Computed values

| compound | space group | experiment | functional | remark | result |
|---|---|---|---|---|---|
| PbThO3 | P21/m | - | DFT-r2SCAN | - | E_f -2.94 eV per atom |
| CaCuOF | P4/nmm | - | DFT-HSE06 | - | calculated minimum direct band gap 1.54 eV |
| TlAg3O3 | R3m, no. 160 | - | DFT-r2SCAN | - | ρ 7.88 g/cm^3; energy relative to competing phases 112 meV atom⁻¹; cohesive energy of the solid 3.01 eV per atom; electronic DOS g(EF) 0.15 per eV per atom |
| Cs2LiAsS4 | Fddd, no. 70 | - | r²SCAN+rVV10 | - | E_f -1.08 eV per atom |
| Ba3TiTc2O9 | P63/mmc, no. 194 | - | DFT-r2SCAN | - | net magnetization 0.00 μB per atom |
| FePtSi | Pnma | - | DFT-r2SCAN | - | ρ 11.25 g/cm^3; energy relative to competing phases 77 meV atom⁻¹; cohesive energy of the solid 5.43 eV per atom; electronic DOS g(EF) 0.31 per eV per atom |
| Li2PtS2 | Immm, no. 71 | - | r²SCAN+D4 | - | atomic volume 18.0 Å3/atom |
| Mn2ScO5(OH) | Cm | - | DFT-r2SCAN | - | E_f -2.35 eV per atom |
| BAsO3 | R3, no. 146 | - | DFT-r2SCAN | - | calculated minimum direct band gap 5.41 eV |
| ordered TlI0.5Br0.5 | R-3m, no. 166 | - | DD-RSH-CAM with spin-orbit coupling | - | calculated DD-RSH-CAM direct–fundamental gap difference Eg,dir − Eg 0.00 eV |
| Co5Pd | P-3m1 | - | DFT-r2SCAN | - | maximum magnetic moment on an individual atom 2.02 μ_B; Js 1.60 T; absolute value of the spin polarization at EF 62 %; energy of the lowest non-ferromagnetic order relative to the ferromagnetic state 16 meV per magnetic atom |
| Li3U4O12 | R3, no. 146 | - | DFT-r2SCAN | the magnetic order is undecided | maximum magnetic moment on an individual atom 0.91 μ_B; Js 0.05 T; energy of the lowest non-ferromagnetic order relative to the ferromagnetic state -4 meV per magnetic atom |
| Cs2MgSn | P3121, no. 152 | - | DFT-HSE06 | - | calculated band-gap energy 0.67 eV |
| GdMg6Ag | Fm-3m, no. 225 | - | DFT-r2SCAN | - | atomic volume 23.4 Å3/atom |
| CuOsF6 | R-3 | - | DFT-r2SCAN | - | atomic volume 12.7 Å3/atom |
| LaF3 | Pnma | LaF3 (P-3c1): bulk modulus 100 GPa | DFT-r2SCAN | - | B0 99 GPa |
| ZrIrGe | Pnma, no. 62 | - | DFT-r2SCAN | - | net magnetization 0.00 μB per atom |
| calcium hexafluorozirconate (CaZrF6) | Ia-3, no. 206 | - | r²SCAN0 | - | E_f -4.19 eV per atom |
| Ca2YNbO6 | R3, no. 146 | - | r²SCANh | - | net magnetization 0.00 μB per atom |
| Sm3BiN | Pm-3m, no. 221 | - | DFT-PBEsol | 4f moments left out | net magnetization 0.00 μB per atom |
| Cu2MgS2 | P-3m1, no. 164 | - | r²SCAN+rVV10 | - | net magnetization 0.00 μB per atom |
| RbKPb2S3 | Cc | - | r²SCAN+rVV10 | - | B0 20 GPa |
| NaMnVO4 | Pnma, no. 62 | - | r²SCAN+U+rVV10 | - | calculated minimum direct band gap 2.53 eV |
| PbUTe2O8 | P21/c, no. 14 | density 7.25 g/cm³ (moctezumite, X-ray) | r²SCAN+rVV10 | - | ρ 7.45 g/cm^3; energy relative to competing phases -11 meV atom⁻¹; cohesive energy of the solid 5.02 eV per atom |
| zinc-blende AlP | F-43m | - | an optimally tuned hybrid (PBE-based) | - | calculated smallest vertical gap minus fundamental gap at the optimally tuned hybrid level 1.86 eV; tuned short-range exact-exchange mixing parameter 27.6 %; spread of the Wannier function used for tuning 2.85 Å² |
| Gd3PdAl5 | P-62m | - | DFT-PBE | - | atomic volume 21.2 Å3/atom |
| LiPb2TaO5 | P4mm | - | DFT-HSE06 | - | calculated minimum direct band gap 3.19 eV |
| Rb3CuC4 | C2/m, no. 12 | - | DFT-HSE06 | - | calculated band-gap energy 3.50 eV |
| KVCl3 | P63/mmc, no. 194 | - | r²SCAN+U | - | atomic volume 25.2 Å3/atom |
| ZnSn2Sb2 | P-3m1 | - | DFT-r2SCAN | - | net magnetization 0.00 μB per atom |
| MnCo7 | R-3m | - | DFT-r2SCAN | - | ρ 8.75 g/cm^3; cohesive energy of the solid 4.50 eV per atom; electronic DOS g(EF) 0.82 per eV per atom |
| Na2Pb2O3 | I213, no. 199 | - | DFT-HSE06 | - | E_f -1.18 eV per atom |